DFT results

According to DFT-PBEsol, Sn2Ta2O7 (C2/m) has an electron band mass of 1.29 m_0.
According to revTPSS, CuNCO (Cm) has an electron band mass of 1.45 m_0.
According to DFT-r2SCAN, Al2Ga2S5Se (C2) has an electron band mass of 0.46 m_0.
At the r²SCAN+D3(BJ) level, C8H26Al2N4 (P-1) (under biaxial strain of +2% in the (001) plane, other dimensions fixed) shows an electron band mass of 1.18 m_0.
At the AM05 level, LiGaS2 (Amm2) (remark: doubtful: the gap is so narrow that the bands may be inverted) shows an electron band mass of 0.23 m_0.
At the DFT-r2SCAN level, NaRa2ReO6 (Fm-3m) shows an electron band mass of 0.99 m_0.
According to DFT-r2SCAN, Mn2GeBr6 (C2/m) (remark: doubtful) has an electron band mass of 1.52 m_0.
At the OFR2 level, delafossite YCuO2 (R-3m) ((0001) plane strained biaxially by +1%) (remark: doubtful) shows an electron band mass of 0.69 m_0.
According to TASK, palmierite-type Ba3Nb2O8 (R-3m) (remark: doubtful) has an electron band mass of 1.56 m_0.
According to DFT-PBEsol, Sr2NbN3 (C2/c) (+1% biaxial strain in the (001) plane) (remark: doubtful) has an electron band mass of 1.04 m_0.
Experimentally, unstrained GaN (zincblende, F-43m) has an electron mass of 0.15 m_e (band edge). At the DFT (LDA) level, zinc-blende GaN (F-43m) (-1.6% uniaxial strain along [110]) shows an electron band mass of 0.17 m_0.
At the DFT-PBEsol level, orthorhombic CsPbBr3 (under biaxial strain of -1.5% in the (010) plane, other dimensions fixed) shows an electron band mass of 0.65 m_0.
According to DFT-PBEsol, Rb2CaSe2O8 (R-3m) ((0001) plane strained biaxially by -0.75%) has an electron band mass of 0.50 m_0.
According to DFT-r2SCAN, ZnTiBr6 (R-3) has an electron band mass of 1.35 m_0.
At the optB88-vdW level, LiNbRhTl (F-43m) shows an electron band mass of 0.33 m_0.
According to SCC-DFTB+LJ (tight binding), C22H12S2 (P21) (+3% shear strain between [010] and [100]) (remark: doubtful: the cells may differ in a second way, such as a distortion that only some of them made, so their differences needn't come from the stated change) has an electron band mass of 6.17 m_0.